Within hybrid DFT (HSE06), a-La₂O₃/a-SiO₂ interface with a nearby oxygen vacancy (4.6 Å from interface 2 in a-SiO₂, coordinated by 2 Si) (remark: one site in one model; this method missed its lab check) is found to have a one third of the trace of the 29Si hyperfine tensor A, atom with the most spin, charge state -1 of -791.2 MHz.
Within hybrid DFT (HSE06), a Si vacancy with added H near the interface of Si4O5N2 on Si(001) (1.0 Å into the Si from interface 1) (remark: one site in one model; the passivant doesn't stay bonded at the defect; this method missed its lab check) is found to have a one third of the trace of the 29Si hyperfine tensor A, atom with the most spin, charge state +2 of -197.5 MHz.